{"compound": "TaNbMoP₃", "space_group": "R3, #146", "method": "PET-MAD-S 1.6 (machine-learned potential)", "Voigt–Reuss–Hill shear modulus [GPa]": 114.7, "Young's modulus E in the Hill approximation [GPa]": 282.2, "c11 [GPa]": 270.7, "c12 [GPa]": 93.14, "c13 [GPa]": 122.5, "c33 [GPa]": 378.7}
{"compound": "InGaPoSe₂", "space_group": "Cc, #9", "method": "r²SCAN", "Voigt–Reuss–Hill shear modulus [GPa]": 13.43, "Young's modulus E in the Hill approximation [GPa]": 33.05, "Poisson's ratio νH in the Hill approximation": 0.231, "longitudinal wave velocity of the polycrystalline aggregate [km s⁻¹]": 2.612, "isotropic aggregate VS [km s⁻¹]": 1.545}